At the DFT (r2SCAN) level, ZrCuP (space group P-6m2, no. 187) shows a Zr 4d PDOS at E<sub>F</sub> (states/eV/Zr atom) of 0.25, a Cu 3d PDOS at E<sub>F</sub> (states/eV/Cu atom) of 0.037 and a P 3p PDOS at E<sub>F</sub> (states/eV/P atom) of 0.023.
At the DFT (r2SCAN) level, Sc3Cu2 (space group P4/mmm) shows a Sc 3d PDOS at E<sub>F</sub> (states/eV/Sc atom) of 0.78 and a Cu 3d PDOS at E<sub>F</sub> (states/eV/Cu atom) of 0.095.
At the DFT (r2SCAN) level, NiIr<sub>3</sub> (space group Imm2, no. 44) shows a Ni 3d PDOS at E<sub>F</sub> (states/eV/Ni atom) of 1.07 and an Ir 5d PDOS at E<sub>F</sub> (states/eV/Ir atom) of 0.72.
At the DFT (r2SCAN) level, Mg<sub>3</sub>Pd<sub>2</sub>In<sub>9</sub> (space group Immm, no. 71) shows a Pd 4d PDOS at E<sub>F</sub> (states/eV/Pd atom) of 0.19, an In 5s PDOS at E<sub>F</sub> (states/eV/In atom) of 0.080 and an In 5p PDOS at E<sub>F</sub> (states/eV/In atom) of 0.29.